HSE03 gives Co7Al2 (P-3m1, No. 164) (remark: doubtful) a volume of 12.0 Å³/atom.

rVV10+SOC predicts that Hf2PtS2Se4 (P3m1, No. 156) (remark: doubtful: the gap is so narrow that the bands may be crossed or inverted) has a calculated smallest direct gap of 0.877 eV.

TASK predicts that CuBOSe (Cc, No. 9) has an electron effective mass of 0.27 m_e.

DFT (PBEsol) predicts that CaPdAgGa (R3m, No. 160) has a formation energy of -0.49 eV/atom.

hybrid DFT (HSE06) predicts that MgBi2O6 (P-31m, No. 162) has a volume of 12.8 Å³/atom.

PET-MAD-S 1.6+D3(BJ) (machine-learned potential) predicts that Al5As3Sb2 (R3m, No. 160) (with the lattice vectors of Ga5As3Sb2) has a lowest optical phonon at the zone centre (negative if imaginary) of 40.84 cm⁻¹.

GAM predicts that HfTi2 (P-62m, No. 189) has a density of states within about 0.2 eV of the Fermi level of 0.983 states/eV per atom.

vdW-DF-cx predicts that CdHgZn2Se4 (P-42m, No. 111) (with the lattice vectors of CdHgZn2S4) (remark: without LO-TO splitting) has a highest zone-center phonon of 281 cm-1.

DFT (PBEsol) gives Cu2CdSiS4 (I-42m, No. 121) (remark: doubtful) a static dielectric constant of 10.4.

DFT (r2SCAN) gives Cs2NaInI4 (P2/m, No. 10) ((001) plane strained biaxially by +2%) a lattice constant a of 9.059 Å, a lattice constant b of 5.188 Å, a lattice constant c of 8.794 Å, a density of 3.887 g/cm³, a mean distance to the nearest neighbour of 3.527 Å and a shortest distance from In to its first shell of neighbours of 3.533 Å.

DFT (r2SCAN) gives ZnSc2SnN4 (I-4, No. 82) a formation energy of -0.95 eV/atom.

DFT (PBEsol) predicts that CaMn2As2 (P-3m1, No. 164) ((0001) plane strained biaxially by +2%) (remark: not the ground state) has a volume of 18.6 Å³/atom.

r²SCAN+D3(BJ) gives pentafluorophosphorane (P6_3/mmc, No. 194) (remark: doubtful: two programs disagree under rVV10) a volume of 12.9 Å³/atom.

DFT (PBEsol) gives WRuIr2 (Cmcm) (remark: without LO-TO splitting) a highest zone-center phonon of 244 cm-1.

r²SCAN+rVV10 predicts that Ge4F4IBr3 (Cm) has a density of 4.473 g/cm³, a mean distance to the nearest neighbour of 2.128 Å, a lattice constant a of 8.510 Å, a lattice constant b of 7.830 Å, a lattice constant c of 9.195 Å and a β of the conventional cell of 117.3 °.

LAK gives MgZr2Rh (P4mm, No. 99) (at p = 4.5 GPa) a volume of 19.6 Å³/atom.

DFT (PBEsol) predicts that Cs2NaGaH6 (Fm-3m) (on the lattice of Cs2NaInH6) has a lowest optical phonon at the zone centre (negative if imaginary) of 68.57 cm⁻¹ and a birefringence (extraordinary less ordinary index) of 0.000.

DFT (PBEsol) predicts that Pb3SSe2 (C2/m, No. 12) has a highest zone-centre vibration of the computed cell of 200.2 cm⁻¹.

DFT (r2SCAN) gives SrCu2 (Fd-3m) a formation energy of 0.11 eV/atom.

DFT (r2SCAN) gives GaB3N4 (P-43m, No. 215) a formation energy of -0.81 eV/atom.

PET-OMat-S (machine-learned potential) gives Sc4PSb3 (Cmmm) a lowest optical phonon at the zone centre (negative if imaginary) of 75.26 cm⁻¹.

OFR2 gives TaW4 (R-3m, No. 166) a density of states within about 0.2 eV of the Fermi level of 0.380 states/eV per atom.

DFT (r2SCAN) gives Ba2La2NaAgS6 (Amm2) a formation energy of -2.04 eV/atom.

DFT (PBEsol) predicts that CuZn3Te4 (P-43m, No. 215) ((110) plane strained biaxially by +2%) (remark: doubtful: the k-mesh, or the interpolation on it, may be too coarse) has a density of states within about 0.2 eV of the Fermi level of 0.459 states/eV per atom.